PET-MAD-S 1.6 (machine-learned potential) gives LiIn2BiI6 (space group #146) a ΔH_f of -0.82 eV atom⁻¹.

rVV10 gives In5GaAs2Bi4 (space group #5) (remark: doubtful: it includes the strain energy of another functional's geometry) a ΔH_f of 0.00 eV atom⁻¹.

SOGGA gives Hg2Be4S3Se3 (space group #156) a ΔH_f of -0.55 eV atom⁻¹.

HSE06 gives Ag2AsGaO4 (space group #164) a ΔH_f of -0.79 eV atom⁻¹.

MACE-MPA-0+D3(BJ) (machine-learned potential) predicts that InGa3As4 (space group #6) has a ΔH_f of -0.26 eV atom⁻¹.

MACE-MPA-0 (machine-learned potential) gives SrNi2Al9 (space group P6/mmm) a ΔH_f of -0.36 eV atom⁻¹.

MACE-MPA-0 (machine-learned potential) predicts that ZrIr2Zn (space group #123) has a ΔH_f of -0.65 eV atom⁻¹.

optB88-vdW predicts that In2PSb (space group I-42d) has a ΔH_f of -0.15 eV atom⁻¹.

PET-OMat-S (machine-learned potential) gives Rh2CuIn3 (space group #65) a ΔH_f of -0.23 eV atom⁻¹.

PBEsol gives Li6AsP (space group P-6m2) (1 + 1 superlattice) a ΔH_f of -0.71 eV atom⁻¹.

SCAN predicts that LaRhTe (space group F-43m) (remark: doubtful: it includes the strain energy of another functional's geometry) has a ΔH_f of -1.26 eV atom⁻¹.

PBEsol gives Rb2CdGeS4 (space group #82) a ΔH_f of -0.87 eV atom⁻¹.

MACE-MPA-0 (machine-learned potential) predicts that MnFe2Pt (space group #166) (remark: not the ground state) has a ΔH_f of 0.05 eV atom⁻¹.

r²SCAN+D3(BJ)-ATM predicts that NaPtPS4 (space group #140) has a ΔH_f of -0.72 eV atom⁻¹.

LDA gives MgNi2In (space group #194) (remark: doubtful: it includes the strain energy of another functional's geometry) a ΔH_f of -0.19 eV atom⁻¹.

r2SCAN gives Ba2La2AgAuSe2Te4 (space group #38) (remark: doubtful: it includes the strain energy of another functional's geometry) a ΔH_f of -1.64 eV atom⁻¹.